compound; space group; theory; formation enthalpy [eV atom⁻¹]
CrCo2Se4; C2/m; PBEsol; -0.4
LaNi2SiN; Cmcm; PBEsol; -0.9